Calculated properties

indium zinc oxide (amorphous, 1 In per 5 Zn), O atom (bonded to 1 In and 3 Zn; to 1 In and 2 Zn without the defect; 2.98 Å from the defect) at an O vacancy (charge 0; the missing O was bonded to 2 In and 2 Zn; nearest metals In at 1.7 Å, Zn at 1.9 Å, Zn at 2.1 Å, In at 2.9 Å and Zn at 3.2 Å) by r²SCAN (remark: not checked against measurements; a learned potential made the glass; it may ionize in a larger cell; with the core hole its sign may differ) → O 1s BE shift (initial state only) vs. mean O BE of the defect-free film -0.02 eV, initial-state contribution to the O 1s binding energy shift, referenced to the same atom with no defect present 0.40 eV
indium gallium oxide (amorphous, 2 In per 1 Ga), O atom (neighbours In at 2.04 Å (which has 5 O), In at 2.15 Å (6 O), In at 2.31 Å (6 O)), defect-free, melt-quenched sample 3 by r²SCAN (remark: not checked against measurements; a learned potential made the glass) → O 1s BE shift (initial state only) vs. mean O BE of the defect-free film -0.37 eV
indium zinc oxide (amorphous, 5 In per 1 Zn), O atom (bonded to 3 In; to 4 In without the defect; 2.38 Å from the defect) at an O vacancy (charge +2; the missing O was bonded to 4 In; nearest metals In at 2.1 Å, In at 2.4 Å, In at 2.6 Å, In at 3.1 Å and In at 3.1 Å) by r²SCAN (remark: not checked against measurements; a learned potential made the glass; without the cell's charged background, about 0.2 eV higher per unit of positive charge; with the core hole its sign may differ) → O 1s BE shift (initial state only) vs. mean O BE of the defect-free film 0.20 eV, initial-state contribution to the O 1s binding energy shift, referenced to the same atom with no defect present 0.24 eV
amorphous Ga-Zn oxide (Ga:Zn = 5:1), O atom (bonded to 2 Ga and 1 Zn; 3.35 Å from the defect) at an O vacancy (charge +2; the missing O was bonded to 3 Ga; nearest metals Ga at 1.9 Å, Ga at 2.8 Å, Ga at 2.9 Å, Ga at 3.1 Å and Ga at 3.6 Å) by r²SCAN (remark: not checked against measurements; a learned potential made the glass; includes a lasting rearrangement of the glass; without the cell's charged background, about 0.2 eV higher per unit of positive charge; with the core hole its sign may differ) → O 1s BE shift (initial state only) vs. mean O BE of the defect-free film -0.29 eV, initial-state contribution to the O 1s binding energy shift, referenced to the same atom with no defect present -0.24 eV
Ga<sub>2</sub>O<sub>3</sub> with an amorphous structure, O atom (bonded to 3 Ga; to 4 Ga without the defect; 2.35 Å from the defect) at an O vacancy (charge 0; the missing O was bonded to 4 Ga; nearest metals Ga at 2.0 Å, Ga at 2.1 Å, Ga at 2.3 Å, Ga at 2.3 Å and Ga at 3.1 Å) by r²SCAN (remark: not checked against measurements; a learned potential made the glass; with the core hole its sign may differ) → O 1s BE shift (initial state only) vs. mean O BE of the defect-free film 0.33 eV, initial-state contribution to the O 1s binding energy shift, referenced to the same atom with no defect present 0.46 eV
indium gallium oxide (amorphous, 1 In per 5 Ga), O atom (bonded to 2 In and 1 Ga; to 2 In and 2 Ga without the defect; 2.08 Å from the defect) at interstitial H (charge +1; as a hydroxyl; nearest metals Ga at 2.4 Å, Ga at 2.5 Å, Ga at 2.9 Å, In at 3.0 Å and Ga at 3.1 Å) by r²SCAN (remark: not checked against measurements; a learned potential made the glass; includes a lasting rearrangement of the glass; without the cell's charged background, about 0.2 eV higher per unit of positive charge; with the core hole its sign may differ) → O 1s BE shift (initial state only) vs. mean O BE of the defect-free film -0.23 eV, initial-state contribution to the O 1s binding energy shift, referenced to the same atom with no defect present -0.54 eV
amorphous In-Ga-Zn oxide (In:Ga:Zn = 2:1:1), O atom (bonded to 2 In and 2 Ga; to 2 In and 1 Ga without the defect; 2.93 Å from the defect) at an O vacancy with one H 2.9 Å away (charge -1; as H on metal; the missing O was bonded to 2 In, 1 Ga and 1 Zn; the metals nearest to the vacant site are Ga at 1.6 Å, In at 1.9 Å, Zn at 2.3 Å, In at 2.3 Å and Zn at 3.0 Å) by r²SCAN (remark: not checked against measurements; a learned potential made the glass; it may ionize in a larger cell; metals trap two of the electrons, and in HSE06 such forms are almost never as stable as charge +1; without the cell's charged background, about 0.2 eV higher per unit of positive charge; with the core hole its sign may differ) → O 1s BE shift (initial state only) vs. mean O BE of the defect-free film -0.66 eV, initial-state contribution to the O 1s binding energy shift, referenced to the same atom with no defect present 0.12 eV
indium zinc oxide (amorphous, 1 In per 2 Zn), O atom (bonded to 2 In and 2 Zn; 3.02 Å from the defect) at an O vacancy holding one H (charge +1; as H on metal; the missing O was bonded to 2 In and 2 Zn; nearest metals Zn at 2.0 Å, In at 2.1 Å, Zn at 2.1 Å, In at 2.5 Å and Zn at 2.9 Å) by r²SCAN (remark: not checked against measurements; a learned potential made the glass; without the cell's charged background, about 0.2 eV higher per unit of positive charge; with the core hole its sign may differ) → O 1s BE shift (initial state only) vs. mean O BE of the defect-free film -0.12 eV, initial-state contribution to the O 1s binding energy shift, referenced to the same atom with no defect present 0.03 eV